Compound & Symmetry & System & Functional & Remark & Formation energy [eV/atom] & observed \\
\hline
Fe3Pt2Pd5 & P4/mmm, tetragonal & - & LDA & doubtful & -0.05 & - \\
MoSn2Se3Te3 & P3m1, trigonal & - & PET-OMat-S (machine-learned potential) & doubtful: it includes the strain energy of another functional's geometry & -0.17 & - \\
K2Tl3 & I4/mmm & - & PET-OMat-S (machine-learned potential) & - & -0.08 & - \\
TlZn2I5 & C2 & - & PBEsol & - & -0.72 & - \\
Ca4As2ClI & R-3m, rhombohedral & R-3m ordered phase, 20% dissimilar pairs & MACE-MPA-0 (machine-learned potential) & - & -1.41 & - \\
YScCO & P63mc, hexagonal & - & r2SCAN & - & -2.07 & - \\
Hf2SnSiO8 & Imm2, orthorhombic & - & SevenNet-0+D3(BJ) (machine-learned potential) & - & -2.85 & - \\
Sn3Pb2Si & P3m1 & - & HSE06 & doubtful: it includes the strain energy of another functional's geometry & 0.22 & - \\
Mg4NiRhCo2Sb4 & I222 & - & PET-OMat-S (machine-learned potential) & - & -0.33 & - \\
PdPbS & Pca21, orthorhombic & - & LAK & doubtful: it includes the strain energy of another functional's geometry & -0.34 & - \\
Ba2Zn2AsSbF2 & P4mm, tetragonal & - & PBEsol+D3(BJ) & doubtful: it includes the strain energy of another functional's geometry & -1.85 & - \\
Mn4FeIr3 & I4/mmm, tetragonal & - & SevenNet-0 (machine-learned potential) & - & -0.13 & - \\
AgScS2 & P3m1, trigonal & - & HSE06 & - & -1.43 & - \\
La3RhIn3Sn2 & P-62m & - & BLYP & doubtful: it includes the strain energy of another functional's geometry & -0.59 & - \\
TiCu2Al & P63/mmc, hexagonal & - & PBEsol & - & -0.27 & - \\
Nb2CrFe3 & P63/mmc, hexagonal & - & PBEsol & - & -0.17 & - \\
Mg3Pt2Cd2 & R-3m & - & r2SCAN & - & -0.53 & - \\
Hf3Co8Au & R3m, rhombohedral & - & r2SCAN & - & -0.29 & - \\
Cu5WSi4 & P4/mmm, tetragonal & - & PBEsol & - & 0.22 & - \\
MoSnPt3Se10 & P3m1, trigonal & - & MS-PBEl & doubtful: it includes the strain energy of another functional's geometry & -0.29 & - \\
V2PdAsS4 & P312, trigonal & - & r2SCAN & - & -0.76 & - \\
CdSn2HgSe4 & P2/m, monoclinic & - & PBEsol & - & -0.36 & - \\
Sc2SbTe & Pmmn, orthorhombic & - & LDA & doubtful: it includes the strain energy of another functional's geometry & -1.15 & - \\
Mg2Pb & Fm-3m, cubic & - & vdW-DF-cx & - & -0.05 & formation enthalpy = -52.7 kJ/mol (fluorite, 298 K) \\